CaGa2SiPN3 (space group Cm) | r2SCAN+D4 | mean high-frequency relative permittivity 6.670 | orientationally averaged refractive index in the long-wavelength limit 2.583
intermetallic Ni2Al (space group Cmc2_1) | LDA | average DOS within approximately ±0.2 eV of the Fermi level 0.705 states/eV per atom
intermetallic Cr7Ir (space group I4/mmm) | r2SCAN (remark: doubtful) | frequency of the lowest Γ-point optical mode (negative values denote imaginary frequencies) 153.8 1/cm
LaAl2Si2 (lanthanum aluminum silicide) (space group P-3m1) | PET-OMAD-S (machine-learned potential) | bulk elastic modulus 75 GPa